Calculated properties

[DFT (r2SCAN)] MgRh2As (magnesium rhodium arsenide) [No. 225]: net magnetization = 0.25 μ_B/atom
[r²SCAN+rVV10] Cl4FScSn [No. 5]: net magnetization = 0.00 μ_B/atom
[r²SCAN+D4] GaS (gallium sulfide) [No. 12]: net magnetization = 0.00 μ_B/atom
[r²SCAN+rVV10] ClI2Rh [No. 12]: net magnetization = 0.00 μ_B/atom
[r²SCAN+rVV10] SrIrSi (strontium iridium silicide) [No. 129]: net magnetization = 0.00 μ_B/atom
[rev-vdW-DF2] Hf2ITe3 [No. 156]: net magnetization = 0.00 μ_B/atom
[r²SCAN+rVV10] GeLi2S4Sn [No. 5]: net magnetization = 0.00 μ_B/atom
[DFT (r2SCAN)] BaCd2As2 [I4/mmm]: net magnetization = 0.00 μ_B/atom
[DFT (r2SCAN)] intermetallic Ta4Mo2ZnSn [No. 47]: net magnetization = 0.00 μ_B/atom
[DFT (r2SCAN)] H2NaO4V [No. 43]: net magnetization = 0.00 μ_B/atom
[DFT (r2SCAN)] CdPdIr2O6 (cadmium palladium iridium oxide) [No. 65] (remark: the magnetic order is undecided): net magnetization = 0.00 μ_B/atom
[r²SCAN+rVV10] NaO3RbSe [No. 164]: net magnetization = 0.00 μ_B/atom
[hybrid DFT (HSE06)] Sr2SnSiO6 [Fm-3m]: net magnetization = 0.00 μ_B/atom
[DFT (LDA)] LaTiNbO6 (lanthanum titanium niobium oxide) [No. 33]: net magnetization = 0.00 μ_B/atom
[r²SCAN+rVV10] NaBi [P4/mmm]: net magnetization = 0.00 μ_B/atom
[DFT (r2SCAN)] FMoO4Rb3 [No. 160]: net magnetization = 0.00 μ_B/atom
[DFT (PBEsol)] CaNa2O4Si [No. 7]: net magnetization = 0.00 μ_B/atom
[r²SCAN+D4] LiBiS2 (lithium bismuth sulfide) [No. 227]: net magnetization = 0.00 μ_B/atom
[DFT (r2SCAN)] ErSc3O6 (erbium scandium oxide) [No. 146] (remark: 4f moments left out): net magnetization = 0.00 μ_B/atom
[DFT (r2SCAN)] K2Hg2SnSb (potassium mercury tin antimonide) [No. 187] (remark: the magnetic order is undecided): net magnetization = 0.10 μ_B/atom
[r²SCAN+rVV10] Zr3CdN (zirconium cadmium nitride) [No. 221]: net magnetization = 0.00 μ_B/atom
[DFT (r2SCAN)] Pb2In2IBr5 [P1]: net magnetization = 0.00 μ_B/atom
[DFT (r2SCAN)] intermetallic MgPd2Sn2 [No. 164]: net magnetization = 0.00 μ_B/atom
[r²SCAN+rVV10] Zr3IrTe3 (zirconium iridium telluride) [No. 176] (remark: the magnetic order is undecided): net magnetization = 0.00 μ_B/atom
[optB86b-vdW] AsS2Sb2 [No. 12]: net magnetization = 0.00 μ_B/atom
[DFT (r2SCAN)] Ba5Au2O8 [I4/mmm]: net magnetization = 0.00 μ_B/atom
[DFT (r2SCAN)] Gd2H4S [No. 166]: net magnetization = 0.00 μ_B/atom
[DFT (r2SCAN)] BeNa2O4Si [No. 82]: net magnetization = 0.00 μ_B/atom
[DFT (PBE)] Br3GeI3LaNa [No. 143]: net magnetization = 0.00 μ_B/atom
[DFT (r2SCAN)] MgAl2Cl6 (magnesium aluminum chloride) [No. 148]: net magnetization = 0.00 μ_B/atom
[r²SCAN+rVV10] Cs6Tl4Ca5Cl20 (cesium thallium calcium chloride) [No. 1]: net magnetization = 0.00 μ_B/atom
[r²SCAN+rVV10] KCu3Se3 (potassium copper selenide) [No. 223]: net magnetization = 0.00 μ_B/atom